{"compound": "IrRhSn", "space_group": "Pnma", "method": "r²SCAN", "mean Ir–neighbor distance (13 nearest neighbors) [Å]": 2.878}